First-principles data

Au substituted at the Zr position in non-crystalline Ru50Zr50, averaged over sites by PBEsol on r²SCAN geometries (remark: not checked against measurements; a learned potential made the glass; only 1 site gave a value; sites were chosen for an easy hop of the host's atom) → energy gained on bringing a Zr vacancy from far away to a neighbouring site 0.16 eV
Ag on Zr's site in amorphous ZrB2, mean over sites by RPBE on r²SCAN geometries (remark: not checked against measurements; a learned potential made the glass; some hops differ from the host atom's; sites were chosen for an easy hop of the host's atom) → energy gained on bringing a Zr vacancy from far away to a neighbouring site 0.32 eV